First-principles data

With DFT (LDA), we obtain for ordered Ta₀.₂₅Nb₀.₇₅As (C2) a ΔH_mix relative to NbAs (I41md) and TaAs (I41md) of -1.262 meV/atom.